compound & symmetry & case & theory & remark & result \\
\hline
orthorhombic germanium monoselenide & - & Ni interstitial defect (Ni$_{\mathrm{i}}$) & r2SCAN+rVV10 with HSE06 band edges & a lower state may be missing; a further charge may be stable & lowest stable defect charge state 0.00 e \\
gaseous Ta(NtBu)Cl3 & - & - & PBE0-D3(BJ) & - & d(Ta-N), centre to ligand 1.736 angstrom; d(Ta-Cl), centre to ligand 2.286 angstrom; partial charge on the central Ta from IAO population analysis 1.26 e; Bader charge of the central Ta atom 2.46 e \\
substrate-free ZrO$_2$ film 5 cation layers thick, cut parallel to the (111) plane of the monoclinic P21/c crystal & - & 5 H$_2$O adsorbed on each surface per 49 Å² cell & r2SCAN+rVV10 & not checked against measurements; some molecules are loosely bound and turn easily; sensitive to the arrangement of H; the k-mesh can miss a band edge & mean IE of the two faces 5.53 eV; E$_{ea}$ averaged over the two sides 1.21 eV; computed band-gap energy (counting any surface states) 4.3 eV \\
CHC(C)OH adsorbate on Rh(211) & - & - & RPBE//rev-vdW-DF2 & the same calculation in rev-vdW-DF2 missed its lab check & energy of formation from CH$_4$(g), H$_2$O(g) and H$_2$(g) 4.09 eV \\
gas-phase dissociative electron attachment e⁻ + Cr(acac) → Cr⁻ + acac & - & acac: acetylacetonato & B2GP-PLYP-D3(BJ)//ωB97X-D3(BJ) & not checked against measurements & thermochemical threshold E$_{th}$(0 K) 3.15 eV \\
V_O in Ru(0001)/a-HfO$_2$/Ru(0001) & - & in a-HfO$_2$, 7.5 Å from the outermost atomic plane of the electrode at interface 1, coordinated by 3 Hf, 10.5×10¹³ cm⁻² & r²SCAN & one site in one model; the defect moves or rebonds away from this site; includes a wider rearrangement of the stack; a lone defect's would differ; not checked against measurements & E^f at E$_F$ of the metal electrode, vs. O$_2$ molecules 3.32 eV; scavenging energy for moving this site's O to an interstitial site inside the electrode (negative = favourable) 4.23 eV; ΔE for O transfer from this site to the nearest interface (negative = exothermic) -0.33 eV \\
wurtzite AlN & - & stress-free & r2SCAN+rVV10 & - & Q$_{Bader}$(Al), mean 2.50 e; Q$_{Bader}$(N), mean -2.50 e \\
Cu substituting for Ni at the Σ7 (321)[-111] symmetric tilt grain boundary in CsCl-type NiAl & - & solute concentration at the boundary of 1 atom/0.92 nm² & r²SCAN & not checked against measurements & ΔW$_{sep}$ per solute atom (Rice-Wang), solute at the most stable site of either fracture surface, negative for embrittlement -0.21 eV; ΔW$_{sep}$ (solute at its lowest-energy fracture-surface site) -0.04 J m-2; E$_{seg}$^FS (substitutional in bulk NiAl → lowest-energy site on either fracture surface, negative = bound) -0.49 eV \\
reduced-density amorphous InGaZnO$_4$ (ρ = 5.24 g cm⁻³) & - & O atom (bonded to 2 In and 1 Ga at 1.89 to 2.40 Å), defect-free quenched configuration #1 & r²SCAN & such values missed their lab check; a learned potential made the glass & ¹⁷O quadrupole coupling C_Q (eQV_zz/h) -2.93 MHz; η (EFG) 0.62 \\
non-crystalline In–Ga–Zn oxide with [In]:[Ga]:[Zn] = 3:1:1 & - & In atom (neighbours O at 2.06, 2.13, 2.16, 2.19 and 2.22 Å; nearest metal In at 3.22 Å; 2.58 Å from the defect) at an O vacancy holding one H (charge 0; as H on metal; the missing O was bonded to 4 In; nearest metals In at 2.1 Å, In at 2.1 Å, In at 2.6 Å, In at 2.6 Å and In at 2.9 Å) & HSE06 on r2SCAN geometries & a learned potential made the glass; it may ionize in a larger cell; this form is never the stable one in HSE06 & atomic s spin population ρ$_s$ in the PAW sphere 0.011 electrons; p-orbital spin population in the atom's PAW sphere 0.010 electrons; d-orbital spin population in the atom's PAW sphere 0.006 electrons \\
HfZrO$_4$ (HZO) & Pc, monoclinic & N replacing O (N$_{\mathrm{O}}$), polar orthorhombic phase, Hf and Zr in alternate (001) planes, charge 0, spin 1/2, on the O site with 2 Hf and 1 Zr at a mean 2.11 Å, about C1 symmetry, nucleus: Hf with 6 O at 2.04 to 2.24 Å and 1 N at 2.18 Å, 2.18 Å from the atom with the most spin & PBEsol on HSE06 geometries & this charge is never the stable one; the isotropic part lacks core polarization & isotropic component of the ¹⁷⁷Hf hyperfine tensor -15.5 MHz; ¹⁷⁷Hf anisotropic hyperfine parameter b (A∥ = a + 2b) -0.53 MHz \\
4H-silicon carbide & - & Sb replacing C (Sb$_{\mathrm{C}}$), 4H phase, 1×10²⁰ cm⁻³ defects on C h sites, charge state +1, at 300 K, within the RTA, without free-carrier scattering & PBEsol (partly with r2SCAN force constants) + T-matrix and Boltzmann transport & the same calculation in r2SCAN missed its lab check on dopants that give free carriers; the defect's scattering is probably a little low; from a small supercell, whose images affect the defect strongly & 50% accumulation frequency of the lattice thermal conductivity 2.6 THz; cutoff phonon mean free path for 50% accumulation of κ$_{lat}$ 440 nm \\
MoO$_2$Br(ads) → MoO$_2$(ads) + Br(ads) on Si-terminated tetragonal MoSi$_2$(112) & - & - & r2SCAN+rVV10//rev-vdW-DF2 & this method puts whole depositions too far uphill; the surface itself rearranges & reaction energy with each species adsorbed separately -0.31 eV \\
cleavage of the In–O bond by aqueous OH⁻ in the InF$_2$(H$_2$O)-OIn(OH)$_2$(H$_2$O) cluster model of In$_2$O$_3$ & - & reactants plus 3 explicit H2O, etchant conc. 1 M, hydrolysis route & r2SCAN-D4/SMD//B3LYP-D4 & this method missed its lab check; the metal has fewer neighbors than in many solids, so may react far more easily than its film; the metal may hold too few waters; ωB97M-V's barriers on metals are below measured ones; forms with a further bridge, which can be much lower, were left out & Gibbs free energy barrier at 25 °C (largest rise from the reactants or any preceding minimum) 39.4 kJ/mol; log10 of the Eyring rate constant per bond (s⁻¹) at 25 °C and 1 M etchant 5.9 \\
Hf$_2$Si$_2$O$_5$N$_2$ (amorphous) & - & reaction Hf-N + HF → Hf-F + H-N of one molecule with one Hf-N bond, at one 2.12 Å bond picked for a low product, with the attacked Hf bonded to 3 N and 3 O, and the leaving N to 2 Si and 1 Hf at angles of 121° and 123° to the bond & r2SCAN+rVV10 & a learned potential made the glass; other bonds change too; the molecule splits at another bond first; the attacked bond doesn't fully break & ΔE$_{ZPE}$ for the reaction (starting from the free gas and the empty glass) 0.11 eV \\
pseudomorphic Ir on W(100) & - & - & RPBE & the same calculation in r2SCAN+rVV10 missed its lab check on wetting & per-atom energy of deposited monolayer 1 relative to the unstrained bulk metal (negative if the film wets the substrate) -1.06 eV; layer 2 addition energy per atom, relative to the equilibrium bulk metal 0.74 eV; layer 3 addition energy per atom, relative to the equilibrium bulk metal 0.50 eV; Δγ = (E$_{ML}$/sub − E$_{sub}$ − N E$_{bulk}$)/A -1.67 J m-2; binding energy per atom of the first monolayer relative to free atoms (positive = bound) 7.59 eV; overlayer-to-subsurface energy difference per atom, E$_{sub}$ − E$_{surf}$, for the first ML capped by one substrate layer 1.35 eV \\
HfSi (hafnium monosilicide) & Pnma, orthorhombic & Hf excess of 0.2 at.% & RPBE + transition-state theory with r2SCAN vibrations & the same calculation in r2SCAN missed its lab check on diffusion in compounds; a lower path may exist & activation energy for net-transport (not tracer) diffusion of Hf along the a axis at 300 °C 2.98 eV; base-10 logarithm of the net-transport diffusion coefficient of hafnium along [100], as distinct from its tracer value, in cm²/s at 100 °C -46.6; base-10 logarithm of the net-transport diffusion coefficient of hafnium along [100], as distinct from its tracer value, in cm²/s at 300 °C -32.1; base-10 logarithm of the net-transport diffusion coefficient of hafnium along [100], as distinct from its tracer value, in cm²/s at 400 °C -28.2 \\
gaseous GeFBr & - & name: bromofluorogermylene & ωB97M-V//ωB97X-D3(BJ) & - & Br 4p AO contribution to the ionized MO (vertical ionization) 54 %; Ge 4s AO contribution to the ionized MO (vertical ionization) 21 %; Ge 4p AO contribution to the ionized MO (vertical ionization) 15 %; F 2p AO contribution to the ionized MO (vertical ionization) 8 %; root-mean-square orbital radius r$_{rms}$ of the electron removed by vertical ionization 1.9 angstrom \\
zincblende SiGe & F-43m, cubic & vacancy-F pair (V$_{\mathrm{Ge}}$–F$_{\mathrm{i}}$), an ordered alloy, charge -1, spin 1, about Cs symmetry, nucleus: F with 1 Si at 1.63 Å, part of the defect, 2.84 Å from the atom with the most spin & HSE & - & spin-up minus spin-down electron count in the atom's Voronoi cell 0.053 electrons; p-orbital spin population in the atom's PAW sphere 0.015 electrons \\
GaN (gallium(III) nitride) & - & Ti replacing Ga (Ti$_{\mathrm{Ga}}$), μ$_{tot}$(q = +1) = 0 μB, μ$_{tot}$(q = 0) = 1 μB & DD-r2SCAN & such values missed their lab check & ΔE$_{rel}$ at q = +1, initial geometry q = 0 0.74 eV; S (q = +1, from the q = 0 geometry) 11; effective vibrational energy ħΩ of the charge +1 state along the +1/0 configuration coordinate 65 meV; ΔE$_{rel}$ at q = 0, initial geometry q = +1 0.72 eV; S (q = 0, from the q = +1 geometry) 11; effective vibrational energy ħΩ of the charge 0 state along the +1/0 configuration coordinate 60 meV \\
gas-phase dissociation Nb(NMe2)5 → Nb(NMe2)4 + NMe2 & - & - & r2SCAN-D4//ωB97X-D3(BJ) & not checked against measurements & energy required to break the bond at T = 0 K 2.12 eV \\
single In-for-Al substitution 2.2 Å under the mixed Al–Rh termination of RhAl(110) & - & - & BEEF-vdW on rescaled rev-vdW-DF2 geometries & the same calculation in rev-vdW-DF2 missed its lab check on pure metals & substitution energy E$_{sub}$ with InH$_3$ gas minus 3/2 H$_2$ as the In reservoir and solid Al as the Al reservoir -0.04 eV; impurity segregation energy, E(this site) − E(same site type 4.3 Å deep) -0.02 eV \\
an O vacancy near the interface of amorphous Al2O3 on amorphous SiO2 & - & 1.2 Å into the amorphous Al2O3 from interface 2, at a site bonded to 2 Al & TASK & one site in one model; shallow levels aren't counted; includes a wider rearrangement of the stack; a lower structure may be missing & stable charge state q at E$_F$ = E$_V$ (amorphous Al$_2$O$_3$) 2 e; defect charge state with the Fermi level at the conduction band edge of amorphous Al$_2$O$_3$ 0.00 e \\
ZrO$_2$ (polar orthorhombic, Pca2_1) co-doped with Ga on 3.12% and Sc on 3.12% of cation sites, with charge-compensating vacancies on 1.56% of the O sublattice & - & σ = 0, Zr$_{30}$GaScO$_{63}$ SQS (one configuration), homogeneous P reversal through Pbcm, O anions traversing the metal planes & HSE06 on r2SCAN+rVV10 geometries & - & computed band-gap energy (at the transition state) 5.0 eV \\
electron-impact ion-pair formation from gas-phase Ir(SiH$_3$)(CO)$_2$ producing Ir(CO)$_2$⁻ and SiH$_3$⁺ & - & - & ωB97M-V//ωB97X-D3(BJ) & not checked against measurements & thermochemical threshold E$_{th}$(0 K) 9.05 eV \\
α-Al2O3 & R-3c & interstitial Ru, charge -2 & r²SCAN & such values missed their lab check & initial-state chemical shift of the oxygen 1s binding energy for one atom 1.0 Å from the centre of the defect, referenced to the perfect lattice -2.06 eV; initial-state chemical shift of the oxygen 1s binding energy for one atom 2.6 Å from the centre of the defect, referenced to the perfect lattice -0.71 eV; initial-state chemical shift of the oxygen 1s binding energy for one atom 2.7 Å from the centre of the defect, referenced to the perfect lattice -0.64 eV; initial-state chemical shift of the oxygen 1s binding energy for one atom 2.8 Å from the centre of the defect, referenced to the perfect lattice -1.08 eV; initial-state ΔE$_B$(O 1s), defective minus perfect crystal, for a single atom 2.9 Å from the defect centre (lower signed value of 2 site types there) -1.24 eV; O 1s BE(defective) − BE(pristine), initial state only, single atom, higher-valued of 2 kinds of site at 2.9 Å from the defect centre -0.56 eV \\
gas-phase ion-pair formation e⁻ + furan → C4H3O⁺ (SMILES [c]1ccoc1) + H⁻ + e⁻ & - & - & r2SCAN-D4//ωB97X-D3(BJ) & not checked against measurements & thermochemical threshold E$_{th}$(0 K) 12.98 eV \\
gaseous CF3CF=CHF & - & name: (Z)-1,2,3,3,3-pentafluoropropene & binary-encounter-Bethe (BEB) theory on Hartree-Fock orbitals with an ωB97M-V threshold & not checked against measurements & peak position of the electron-impact ionization cross section 118 eV \\
W$_2$C (tungsten semicarbide) & P-31m, trigonal & Ag interstitial migration & optB86b-vdW on r2SCAN geometries & not checked against measurements & barrier to migration parallel to the (001) plane 1.55 eV; upper bound on the migration barrier for three-dimensional diffusion 3.50 eV; highest saddle-point energy along the Ag diffusion path relative to bulk Ag 7.33 eV \\
the gas-phase dissociative electron attachment e⁻ + SiFCl2I → SiFCl2 + I⁻ & - & - & CCSD(T)//ωB97X-D3(BJ) & not checked against measurements & thermochemical threshold E$_{th}$(0 K) 0.23 eV \\
Co/Si-terminated CoSi(100): SiH$_2$OC(CH$_3$)(CHC(CH$_3$)(O))* -> acac* + SiH$_2$* & - & acac: acetylacetonate & optB88-vdW//rev-vdW-DF2 & not checked against measurements & reaction energy with each species adsorbed separately 0.65 eV \\
WC (tungsten carbide) & P-6m2, hexagonal & vacancy-assisted Mn migration, substitutional on the C site, paired with a C vacancy, chemical potentials limited by the elemental phases or spontaneous vacancy formation, competing compounds neglected & optB86b-vdW on r2SCAN geometries & the same calculation in r2SCAN missed its lab check; diffusion in real samples may be far faster & W-rich activation energy for diffusion via equilibrium vacancies 5.07 eV; C-rich activation energy for diffusion via equilibrium vacancies 5.56 eV \\